At the r2SCAN meta-GGA level, an O atom (bonded to 2 Ga and 1 Zn; 3.61 Å from the defect) at an O vacancy (charge 0; the missing O was bonded to 1 Ga and 2 Zn; nearest metals Ga at 1.6 Å, Zn at 1.7 Å, Zn at 2.1 Å, Zn at 2.9 Å and Ga at 3.0 Å) in low-density amorphous InGaZnO4 (5.24 g/cm³) (remark: not checked against measurements; a learned potential made the glass; includes a lasting rearrangement of the glass; with the core hole its sign may differ) shows an initial-state O 1s core-level binding energy shift relative to the O average in the defect-free film of -0.11 eV and a change in the atom's initial-state O 1s binding energy on introducing the defect of -0.29 eV.